Calculated properties

r2SCAN meta-GGA gives M'-yttrium tantalate (+2% biaxial strain parallel to (100)) a longest distance from Y to its first shell of neighbours of 2.610 Å and a strain normal to the (100) plane of -1.320 %.